DFT results

formula	case	method	remark	result
formation of Si(CH3)3 and OH from SiH(CH3)3 and a free O atom via gas-phase abstraction	-	PW6B95-D3(BJ)//ωB97X-D3(BJ)	the same calculation in ωB97M-V missed its lab check on activation energies; a lower saddle may exist	activation enthalpy at 298 K relative to the separated reactants on the triplet surface -17.5 kJ/mol
gas-phase reaction Al(N(CH3)2)3 → AlH(N(CH3)2)2 + CH3NCH2	-	PBE0-D3(BJ)	the same calculation in ωB97M-V missed its lab check on main-group barriers; the saddle lies below the separated products	activation enthalpy of an individual reaction step at 298 K 174.4 kJ/mol; activation entropy at 298 K and 1 bar (one step) 15 J/(mol K)
gas-phase reaction Mo(NEtMe)6 + NH3 → Mo(NH2)(NEtMe)5 + HNEtMe	-	ωB97M(2)//PBE0-D3(BJ)	not checked against measurements; the barrier from the reactants' complex may be much higher	single-step enthalpy barrier at 298 K from separated reactants 261.4 kJ/mol
the gas-phase reaction In(iPr-amd)3 + H2O → In(OH)(iPr-amd)2 + HiPr-amd	iPr-amd: N,N'-diisopropylacetamidinato	r²SCAN-D4//PBE0-D3(BJ)	not checked against measurements; the saddle lies below the separated products; the barrier from the reactants' complex may be much higher	single-step enthalpy barrier at 298 K from separated reactants -7.7 kJ/mol